Calculated properties

crystal; space group; functional; ε_2 at 3 eV excluding the intraband (Drude) term; ε_2 at 5 eV excluding the intraband (Drude) term
monoclinic Cu2Pt3Pd2; C2/m; r2SCAN meta-GGA; 10; 4.9
tetragonal Pt2MgSc; P4/mmm; r2SCAN meta-GGA; 8.4; 10